Cd(CH4N2S)2(SCN)2·2H2O in P-1, N-site vacancy; HSE06 hybrid DFT; ε(+/0) − E_v 2.53 eV; E_c − ε(+/0) 2.21 eV; ε(0/-) − E_v 2.67 eV; E_c − ε(0/-) 2.06 eV; ε(-/2-) − E_v 3.48 eV; E_c − ε(-/2-) 1.26 eV
Ga4GeSb2Te in I-42m, Ge vacancy; r2SCAN+rVV10 with HSE06 band edges (remark: further charges may be stable); number of unpaired electrons (q = -1) 1; number of unpaired electrons (q = -2) 0.00
Cu3Ga3SiSe8 in P-4, F-for-Se substitution, Wyckoff site 4h, x = 0.25, y = 0.25, z = 0.39; r2SCAN with HSE06 band edges; number of unpaired electrons (q = +1) 0.00; number of unpaired electrons (q = 0) 1; number of unpaired electrons (q = -1) 0.00
KTl2PaBr8 in P2/m; r2SCAN+rVV10; volume 39.7 Å3/atom
(VO)2(SeO3)3 in P21/c, neutral Se-site vacancy, Wyckoff 4e, x = 0.3, y = 0.14, z = 0.46, selenium-rich growth conditions; r2SCAN meta-GGA; E_f 4.86 eV
Pt6B in C2/c, (010) surface, ending in 2 Pt over Pt2B; r2SCAN meta-GGA; work function Φ 5.32 eV
(0001)-oriented La9In3C2 surface in P-3m1, outermost layer La3In, subsurface C; r2SCAN meta-GGA; isotropic surface stress f (tensile positive) 0.9 N/m
(100)-oriented W2Ga5 surface in P4/mbm, outermost layer a half-occupied layer of Ga, subsurface Ga and W; r2SCAN meta-GGA; surface energy γ 1.45 J/m^2
ZrSnF6 in P2/c, Al-for-Zr substitution; HSE06 hybrid DFT; ε(+/-) − E_v 1.52 eV; E_c − ε(+/-) 3.51 eV
Ca5Ga2Sb6 in Pbam, C-for-Sb substitution, 4g (0.16, 0.82, 0); r2SCAN+rVV10 with HSE06 band edges; ε(0/-) − E_v 0.02 eV; E_c − ε(0/-) 0.35 eV
xilingolite (Pb3Bi2S6), (010) surface plane, outermost layer Pb3Bi2S6, subsurface Pb3Bi2S6, from the bulk band edges; r2SCAN+rVV10; ionisation energy 4.95 eV
baddeleyite (ZrO2), Mg-for-Zr substitution; PBE0; metastable ε(0/-) − E_v 2.09 eV; metastable ε(-/2-) − E_v 1.39 eV